{"formula": "Al2Si2O7", "sg": "#12", "xc": "r²SCAN", "V/N [A^3/atom]": 9.8}
{"formula": "PtSSe", "sg": "Pmn21", "xc": "r2SCAN+rVV10", "ρ_calc [g/cc]": 8.211, "average nearest-neighbor distance [Å]": 2.427, "lattice parameter a [Å]": 3.620, "lattice parameter b [Å]": 6.270, "lattice constant c [Å]": 10.91, "mean Pt-site bond distance (CN = 6) [Å]": 2.450}